Q: What does DFT-PBE give for cubic VO (remark: not the ground state; doubtful; without LO-TO splitting)?
A: The highest phonon wavenumber at q = 0 (without LO–TO splitting) is 285 cm-1.

Q: What does PBE+U give for GdCo<sub>2</sub>Ga<sub>3</sub> (Cmcm)?
A: The a-axis length is 9.373 Å, the unit-cell edge length b is 7.748 Å and the cell parameter along the c axis is 5.330 Å.

Q: What does PBE+D3(BJ) give for BaGeCO (P3m1)?
A: The calculated electronic band gap is 0.46 eV.

Task: estimate the PBE+rVV10L result for SnGe (P3m1) (under uniaxial strain of -3.6% in the [0001] direction, other dimensions fixed).
Answer: electronic DOS in a window of about ±0.2 eV centered on the Fermi energy 0.114 states/eV per atom